DFT results

reaction Cu(hfac)(vtms)(g) + 7/2 [AlH(CH3)2]2(g) → CuAl2(s) + Al(hfac)(CH3)2(g) + 4 Al(CH3)3(g) + vtms(g) + 7/2 H2(g), hfac: hexafluoroacetylacetonate, vtms: vinyltrimethylsilane, SiC5H12 by ωB97M(2) with measured sublimation enthalpies and rev-vdW-DF2's formation energy of the solid (remark: the same calculation in ωB97M-V missed its lab check) => reaction enthalpy at 298 K 0.08 eV
H2* on Mo(321) at an acac precoverage of 2.4 nm⁻², 1.67 nm² cell, acac: acetylacetonate by r2SCAN+rVV10//rev-vdW-DF2 (remark: the same calculation in rev-vdW-DF2 missed its lab check on clean surfaces; it may split as it lands) => adsorption energy (negative if bound) -0.47 eV
monoclinic HfO2, complex formed by interstitial copper and strontium replacing hafnium, charge 0, spin 1/2, about C1 symmetry, nucleus: Cu with 4 O at 1.90 to 1.93 Å and 2 Hf at 2.55 Å, part of the defect and with the most spin by DD-PBE0 on HSE06 geometries (remark: transition-metal guests' couplings missed their lab check; much of the isotropic part may be the PAW potential's error; the orbital term is left out, and may be large) => isotropic ⁶³Cu hyperfine coupling a -366 MHz
conversion of Si(NH2)3(OSi(OH)3) and H2O into Si(OH)(NH2)3 and Si(OH)4 in water, undissociated molecules at 1 mol/L in pure water, no explicit solvent by ωB97M-V/C-PCM//B3LYP-D4 (remark: checked against only a few measurements) => Gibbs energy of reaction at 25 °C 5.4 kJ/mol
wurtzite OZn [P6_3mc], interstitial aluminum, charge +3, no free-carrier scattering, 1e20 defects/cm³ by r2SCAN + T-matrix and Boltzmann transport (remark: this method missed its lab check on dopants that give free carriers; the defect's scattering is probably a little low; rough, as an atom is too loosely held to be harmonic; its structure depends on the supercell's size) => mean phonon-defect scattering rate (1.5 THz) 87 ns⁻¹, mean phonon-defect scattering rate (2 THz) 120 ns⁻¹, mean phonon-defect scattering rate (3 THz) 130 ns⁻¹, mean phonon-defect scattering rate (4 THz) 160 ns⁻¹
Al7BN8 [Cm], K on Al's site, an ordered alloy, on the 4b site with 4 N neighbours at a mean 1.90 Å by r2SCAN (remark: this charge state isn't settled) => Bader charge of the K atom (defect charge +4) 0.76 e, Bader charge of the K atom (defect charge +3) 0.75 e, Bader charge of the K atom (defect charge -2) 0.69 e
In-Ga-Zn oxide (amorphous, 5:1:6 metal atomic ratio), O atom (bonded to 1 In and 3 Zn at 1.96 to 2.15 Å), defect-free, quenched sample 6 by LAK on r2SCAN geometries (remark: such values missed their lab check; a learned potential made the glass) => quadrupole coupling C_Q of ¹⁷O -2.18 MHz
orthorhombic NiSi [Pnma], vacancy-mediated migration of beryllium, on Si's site, paired with a vacancy of Si, axes b < a < c by PBEsol on r2SCAN geometries (remark: not checked against measurements) => solute-vacancy binding energy (positive if they attract) -0.13 eV
In-Ga-Zn oxide (amorphous, 2:1:3 metal atomic ratio), Ga atom (bonded to 4 O; 3.75 Å from the defect) at interstitial H (charge -1; as a hydroxyl; nearest metals In at 2.3 Å, In at 2.5 Å, Zn at 2.5 Å, Zn at 2.6 Å and Zn at 2.7 Å) by LAK on r2SCAN geometries (remark: such values missed their lab check; a learned potential made the glass; metals trap two of the electrons, and in HSE06 such forms are almost never as stable as charge +1) => quadrupole coupling C_Q of ⁷¹Ga 12.8 MHz
In-Ga-Zn oxide (amorphous, 1:2:1 metal atomic ratio), In atom (bonded to 5 O and 1 H; to 5 O without the defect; 2.08 Å from the defect) at interstitial H (charge -1; as H on metal; nearest metals Ga at 1.6 Å, In at 2.1 Å, Zn at 2.9 Å, Zn at 3.4 Å and Zn at 3.4 Å) by HSE06 on r2SCAN geometries (remark: such values missed their lab check, which had only other elements; a learned potential made the glass; usually not the lowest form at this charge; includes a lasting rearrangement of the glass) => quadrupole coupling C_Q of ¹¹⁵In -335 MHz
SiH2Cl–H bond-breaking step SiH3Cl* → SiH2Cl* + H* on Si-terminated TaSi2(10-12) with 3.9 N(CH3)2 nm⁻² preadsorbed, 1.53 nm² cell by harmonic transition-state theory on RPBE//rev-vdW-DF2 (remark: a pose with a barely broken bond is lower; an adsorbed state may be short-lived; the saddle has no imaginary mode on a rigid slab; the layer rearranges into a higher form than its reference, and a lower one may exist; the reactant is unbound in this method, so this means little) => log10 of the forward rate constant in s⁻¹ (200 °C) 5.2, log10 of the forward rate constant in s⁻¹ (300 °C) 6.2, log10 of the forward rate constant in s⁻¹ (400 °C) 6.9
hexagonal CSi [P6_3mc], C PKA, 4H polytype, on one of the polytype's inequivalent sites, bonded to 4 Si, 192-atom cell at 0 K, kicked along [0.01 0.04 -0.05 1], 69° from pointing at a bonded neighbour, on a line that passes 0.1 Å from the Si atom 3.1 Å ahead by r2SCAN molecular dynamics (remark: not checked against measurements) => threshold displacement energy (for any lasting damage) 64.5 eV, threshold displacement energy (for a Frenkel pair, not necessarily of the struck atom) 77.5 eV
pristine Cu(111), surface Cu atom (bonded to 9 Cu, and to I of the adsorbate; level with the adsorbate-free surface's top heavy atom; one of 9 alike) beside reacted SbI3 (split into Sb (on Cu) and 3 × I (on Cu)), coverage 1.14 per nm² by r2SCAN+rVV10 (remark: other products may be lower) => shortest bond length Cu-Cu 2.47 Å, longest bond length Cu-Cu 2.54 Å, bond length Cu-I (to the adsorbate) 2.66 Å
a-SiO2 with 4.1 surface OH sites per nm², band of the bend of OH bonded to Si (mixed with the motion of the slab's own bonds; the 3rd highest in wavenumber of 3 such; one mode per cell) at the reacting site before the step O-H* + SiMe3(NEt2) → O-SiMe2(NEt2)* + CH4, 1.5 nm² cell by r2SCAN+rVV10 (remark: such values missed their lab check in r2SCAN+rVV10; one small patch, and a learned potential made the glass; less sure, as it couples to atoms that were held) => harmonic wavenumber 832 cm-1
β-Si3N4(0001) (6.0 NH2/nm², 6.0 NH/nm²), O atom (in C4FeO4; bonded to C; one of 4 alike) of the adsorbed product of the step Fe(CO)5 → Fe(CO)4* + CO, coverage 0.67 per nm² by PBEsol ΔSCF on r2SCAN+rVV10 geometries (remark: not checked against measurements; the product may have lower forms; less sure, as electrons probably drifted into a level that the hole pulls down) => core-level O 1s binding-energy shift (relative to O bonded to C in gaseous Fe(CO)5, a mean over 5 such atoms) -3.03 eV
alpha-quartz GeO2, complex formed by hafnium replacing germanium and fluorine replacing oxygen, charge +1 by r2SCAN (remark: such values missed their lab check) => initial-state Ge 2p binding-energy shift from the perfect crystal (one atom 4.5 Å from the defect's centre) 1.34 eV, initial-state Ge 2p binding-energy shift from the perfect crystal (one atom 4.8 Å from the defect's centre, the lower in value of 2 sorts there) 0.83 eV, initial-state Ge 2p binding-energy shift from the perfect crystal (one atom 4.8 Å from the defect's centre, the higher in value of 2 sorts there) 0.93 eV, initial-state O 1s binding-energy shift from the perfect crystal (one atom 4.8 Å from the defect's centre) 0.81 eV, initial-state O 1s binding-energy shift from the perfect crystal (one atom 6.1 Å from the defect's centre) 1.01 eV
orthorhombic MoN [Pnma], O bound to the N vacancy, O next to 6 Mo and 3 N, including the vacancy's formation, O taken from H2O with release of H2, removed N referred to the pure element by PBEsol on rescaled r2SCAN geometries (remark: not checked against measurements; the defect's cell may have distorted, which slightly raises its energy) => solution energy (without zero-point energy) 2.04 eV, solution energy (with zero-point energy from r2SCAN) 1.81 eV
zinc-blende BN, complex formed by the boron vacancy and silicon replacing boron, charge -2, Cs symmetry, atom: the defect's Si, with 4 N as neighbours by RPBE at r2SCAN's lattice => single-atom (Einstein) wavenumber (stiffest axis, with all other atoms held) 777 cm-1
wurtzite AlN [P63mc], Ga on Al's site next to a vacancy of Al, charge -1, spin 1, about C1 symmetry by PBEsol on HSE06 geometries => net spin on all the Al atoms 0.04 electrons, net spin on all the Ga atoms 0.00 electrons, net spin on all the N atoms 1.96 electrons
low-k organosilicate glass (SiCOH) with a 1:1 CH3:Si ratio (Si22C22O33H66 supercell), reaction Si-CH3 + H2S → Si-SH + CH4 of one molecule with one Si-CH3 bond, at one 1.84 Å bond picked as typical, with the attacked Si bonded to O at 1.62, O at 1.63, O at 1.63 and C at 1.84 Å, and the leaving C to 3 H and 1 Si at angles of 111°, 111° and 111° to the bond by r2SCAN on r2SCAN+rVV10 geometries (remark: the same calculation in r2SCAN+rVV10 missed its lab check on reaction energies; the glass is a bond-switching model) => reaction energy (from the free gas and the empty glass, with the by-product removed to the gas, negative if favourable) -0.62 eV
OsAl [Pm-3m], Na on Al's site by r2SCAN (remark: not checked against measurements) => solution energy (against bulk Na and bulk Al) 4.92 eV
amorphous InGaO_x (In/Ga = 3/1), O atom (bonded to 2 In and 1 Ga; 3.10 Å from the defect) at an O vacancy holding one H (charge +1; as H on metal; the missing O was bonded to 3 In; nearest metals In at 2.2 Å, In at 2.5 Å, In at 2.6 Å, In at 2.8 Å and Ga at 3.0 Å) by r2SCAN (remark: not checked against measurements; a learned potential made the glass; without the cell's charged background, about 0.2 eV higher per unit of positive charge; with the core hole its sign may differ) => initial-state O 1s binding-energy shift (relative to its element's mean in the defect-free film) 0.18 eV, initial-state O 1s binding-energy shift (relative to the same atom without the defect) 0.19 eV
cubic diamond (C), complex formed by a substitutional tin atom and a substitutional beryllium atom, charge +1, spin 1/2, about Cs symmetry, nucleus: C with 4 C at 1.52 to 1.56 Å, 1.52 Å from the atom with the most spin, mean of 2 alike by HSE06 => principal ¹³C hyperfine value (smallest in size) -1.53 MHz, principal ¹³C hyperfine value (middle in size) -9.49 MHz, principal ¹³C hyperfine value (largest in size) -10.2 MHz, core-polarization part of the isotropic ¹³C hyperfine coupling -2.17 MHz
Sb at the coincidence interface of Mo(110) with TiN(001), one solute atom per 0.84 nm², matched at 12:10 surface cells, rotated by 26.2°, TiN strained by -1.9% and -4.1% by r2SCAN (remark: not checked against measurements; an idealized interface, with no sites tried inside the TiN; the fracture surfaces are metastable) => free-surface segregation energy from a substitutional site in bulk Mo (negative if bound) (solute on the Mo fracture surface) -3.34 eV
OOH/Ir(111) with 1.9 EtCp nm⁻² preadsorbed, 1.61 nm² cell by RPBE//rev-vdW-DF2 (remark: the same calculation in rev-vdW-DF2 missed its lab check on clean surfaces; an adsorbed state may be short-lived) => formation energy (against H2O(g) and H2(g)) 3.75 eV
wurtzite GaN, complex formed by oxygen replacing nitrogen and indium replacing gallium, charge +1, atom: N with 3 Ga at 1.93 to 1.94 Å and 1 In at 2.09 Å, 2.1 Å from the defect by r2SCAN => Bader charge of N (ground state) -1.59 e, change in the Bader charge of N (from the perfect crystal) 0.02 e
Al(N(CH3)2)3Cl surface species on the (Al,Ru)-terminated RuAl(110) facet by rev-vdW-DF2 => net Bader charge on the adsorbate -0.62 e, work function change on adsorption (one adsorbate per 1.77 nm²) -0.29 eV, highest harmonic wavenumber of the adsorbate 3092 cm-1
Hf,C-codoped wurtzite Al0.67Sc0.33N with 2.08% of the cation sites occupied by Hf and 2.08% of the anion sites by C, stress-free, one quasi-random Al31Sc16HfCN47 cell, uniform polarization reversal through the layered hexagonal structure by LDA (remark: the same calculation in r2SCAN+rVV10 missed its lab check; real films switch at far lower fields) => intrinsic coercive field from the path's steepest slope (forward) 7.9 MV/cm, intrinsic coercive field from the path's steepest slope (backward) 6.9 MV/cm
Mn-substituted Si3Ge (P-4m2, 2.08% of Si atoms replaced, dopant density 7.5×10²⁰ cm⁻³), ordered alloy, periodic array of neutral dopants, site beside 2 Si and 2 Ge, at the undoped r2SCAN lattice, site symmetry mm2, no spin-orbit coupling by r2SCAN (remark: not checked against measurements; another form is close in energy, and other methods may prefer it; its carriers are neither clearly free nor bound; the conduction band edge is ill-defined) => shift on doping of the lowest level into which the conduction band edge splits (majority spin) 0.027 eV, spectral weight of the lowest level into which the conduction band edge splits (majority spin) 20 %, shift on doping of the second-lowest level into which the conduction band edge splits (majority spin) 0.095 eV, spectral weight of the second-lowest level into which the conduction band edge splits (majority spin) 75 %
Co interstitial in a-GeO2, charge +2, mean over cells by r2SCAN (remark: a learned potential made the glass) => Bader charge of Co (at the transition state of migration) 1.42 e, net spin moment (at the transition state of migration) 3 μB, distance from Co to its nearest atom (at the transition state of migration) 1.96 Å, strain energy of the glass (at the transition state of migration) 2.11 eV
cubic AsGa [F-43m], H in an interstitial site at the Ga core of the sessile vacancy-type Frank partial, Burgers vector 1/3⟨111⟩, line along ⟨110⟩, fault plane (111), lowest core structure found, one defect per 16.0 Å of line by r2SCAN (remark: this method missed its lab check in Si; includes the potential of a charged line, which depends on the cell) => binding energy to the dislocation (positive if they attract, charge +1) 1.33 eV, binding energy to the dislocation (positive if they attract, charge -1) 1.61 eV
bimolecular gas-phase abstraction step CF3 + SiCl(CH3)3 → CHF3 + SiCl(CH2)(CH3)2 by ωB97X-D3(BJ) => reaction entropy at 298 K and 1 bar 12.9 J/(mol K), zero-point contribution to the reaction enthalpy -1.2 kJ/mol